Computed values

- NbSnS4, sheet: PET-MAD-S 1.6 (machine-learned potential) (remark: doubtful: the cell and its end members may not have kept one structure) ΔE_mix vs. isostructural 2D SnS2 and 2D NbS2 50.88 meV per atom